DFT results

Within TASK, an interstitial H defect in the near-interface region of a SiO2/4H-SiC(1-100) stack (1.8 Å inside a-SiO2 from interface 2, coordinated by 1 O (q = +1) or 1 C (q = -1)) (remark: one site in one model; the H stays a proton, with its electrons on the stack's own atoms; not converged with the cell's size; its depth differs with its charge; the same calculation in HSE06 missed its lab check) is found to have a 0/-1 CTL referenced to the 4H-SiC VBM of 0.49 eV.